DFT results

Sc2Sb (No. 139)
functional: r2SCAN meta-GGA
mean Bader effective charge QB of Sc: 1.10 e
mean Bader effective charge QB of Sb: -2.20 e

Ag4Sb3Se8 (No. 166)
functional: r2SCAN+rVV10
mean Bader effective charge QB of Ag: 0.38 e
mean Bader effective charge QB of Sb: 1.09 e
mean Bader effective charge QB of Se: -0.60 e